Calculated properties

bare monoclinic-phase ZrO2 (-111) substrate, F atom (in F3S; bonded to S, and to Zr of the surface; F-S 1.81 Å, F-surface Zr 2.29 Å) of reacted SF4 (split into F3S (on O and Zr) and F (on Zr)), coverage 0.75 per nm²; r2SCAN+rVV10 (remark: other products may be lower); height h above the top non-H atom of the adsorbate-free slab: 1.3 Å
bare Co(0001) slab, F atom (bonded to W, and to Co of the surface; F-W 1.99 Å, F-surface Co 2.09 Å; one of 2 alike) of intact adsorbed WF6, coverage 1.19 per nm²; r2SCAN+rVV10 (remark: partly dissociated, with a bond stretched by over 18%); height h above the top non-H atom of the adsorbate-free slab: 2.1 Å